Calculated properties

At the r2SCAN on HSE06 geometries level, a Sc-for-Hf substitution complexed with an Y-for-Hf substitution in m-hafnium dioxide (charge -1, spin 1/2, about C1 symmetry, nucleus: O with 2 Hf at 2.02 to 2.04 Å and 1 Y at 2.29 Å, 2.7 Å from the atom with the most spin) (remark: this charge is never the stable one; in a test radical the isotropic part was over 25% off the all-electron value) shows an isotropic part of the ¹⁷O hyperfine tensor of -13.3 MHz and a uniaxial hyperfine constant b of the oxygen-17 nucleus (A∥ = a + 2b) of -13.3 MHz. At the DFT-HSE06 level, Si on Al's site next to Y on Al's site in alpha-Al2O3 [R-3c] (charge 0, spin 1/2, about C3 symmetry, nucleus: O with 4 Al at 1.86 to 2.00 Å, 4.91 Å from the atom with the most spin, mean of 3 alike) (remark: this charge is never the stable one) shows an isotropic part of the ¹⁷O hyperfine tensor of -3.07 MHz, a uniaxial hyperfine constant b of the oxygen-17 nucleus (A∥ = a + 2b) of -0.55 MHz, a ¹⁷O nuclear quadrupole coupling e²Qq/h of 2.89 MHz, an EFG asymmetry parameter η of 0.41, a Voronoi atomic spin population ρ of 0.003 electrons and a net p-electron spin within the atom's projector augmented-wave sphere of 0.002 electrons. According to PBEsol on HSE06 geometries, a Co-for-Zr substitution in monoclinic zirconium oxide (charge -2, spin 3/2, about C1 symmetry, nucleus: O with 3 Zr at 2.11 to 2.21 Å and 1 Co at 2.23 Å, 2.23 Å from the atom with the most spin) has an isotropic part of the ¹⁷O hyperfine tensor of -10.6 MHz, a uniaxial hyperfine constant b of the oxygen-17 nucleus (A∥ = a + 2b) of -2.56 MHz, a ¹⁷O nuclear quadrupole coupling e²Qq/h of -0.86 MHz and a Voronoi atomic spin population ρ of 0.039 electrons.